Compound & System & Method & Remark & Result \\
\hline
amorphous Si3N4 with 4.3 NH2 and 4.3 NH per nm² & reaction [C5H9O2]* + Hf(NMe2)4 → NMe2* + [C5H9O2]Hf(NMe2)3 (Hf(NMe2)4 = tetrakis(dimethylamido)hafnium) at a full inhibitor layer of pivalic acid (bound by tBuCOOH + NH2* → C5H9O2* + NH3; 3.4 per nm²), less one molecule per cell,, 1.16 nm² cell, gas at 10 Pa & transition-state theory on ωB97M-V//r²SCAN+rVV10 & not checked against measurements; from a constrained structure, not a true saddle; its edge-sharing tetrahedra may be unusually reactive; one patch of a glass that a learned potential made; the slab has a lower form; with estimated vibrations & log10 of the rate constant of the reaction from the adsorbed state in s⁻¹ (250 °C) -25.3 \\
a-Al$_2$O$_3$ (7.2 OH/nm²) & reaction [C2H5S]* + MoCl5 → Cl* + [C2H5S]MoCl4 at a full inhibitor layer of ethanethiol (bound by EtSH + OH* → C2H5S* + H2O; 4.5 per nm²), less one molecule per cell,, lateral cell area 1.11 nm², under 10 Pa of gas & transition-state theory on optB88-vdW//r²SCAN+rVV10 & not checked against measurements; from a constrained structure, not a true saddle; one patch of a glass that a learned potential made; the slab has a lower form; with estimated vibrations & log10 of the rate constant of the reaction from the adsorbed state in s⁻¹ (400 °C) 6.5 \\